* BaAu2Sn2 (I4/mmm), +3% [110]/[001] shear strain: r2SCAN (remark: without LO-TO splitting) highest zone-center phonon frequency 136 cm-1
* Al4NP3 (P3m1): PBEsol transverse speed of sound in a polycrystal 4.154 km/s, elastic Debye temperature 530.0 K